Simulation summary

GGA-PBEsol run on Al6WTa in Cmmm finished: density of states within about 0.4 eV of the Fermi energy = 0.387 states/eV per atom, ΔE_mix vs. I4/mmm TaAl3 and I4/mmm WAl3 = -2.615 meV per atom
GGA-PBEsol run on L10 NiPt in P4/mmm, W substituting for Ni, 1 in 16 finished: density of states within about 0.4 eV of the Fermi energy = 1.428 states/eV per atom, spin polarisation near the Fermi level = -30.96 %, cell spin magnetic moment = 12.48 Bohr magnetons, maximum site-projected spin moment = 0.670 Bohr magnetons
r²SCAN run on Al2Ga8Zn in P4/mmm, neutral vacant Al site, supercell size: 33 atoms finished: density of states within about 0.4 eV of the Fermi energy = 0.363 states/eV per atom
AM05 run on Al2La4O in I4/mmm finished: density of states within about 0.4 eV of the Fermi energy = 1.005 states/eV per atom
r2SCAN+SOC run on Ga4Rh3IrLa2 in C222 finished: density of states within about 0.4 eV of the Fermi energy = 0.476 states/eV per atom
SCAN run on Zr4C2SO in C2/m finished: density of states within about 0.4 eV of the Fermi energy = 0.281 states/eV per atom
optPBE-vdW run on GaZn2Ir2 in P4/mbm, Zn-site Sn, 1/12 substitution finished: density of states within about 0.4 eV of the Fermi energy = 0.323 states/eV per atom
HSE run on YMn7O12 in Im-3, Pb substituting for Mn (4-fold site), 1 in 14 (remark: not the ground state) finished: density of states within about 0.4 eV of the Fermi energy = 0.069 states/eV per atom, spin polarisation near the Fermi level = 100 %, maximum site-projected spin moment = 3.822 Bohr magnetons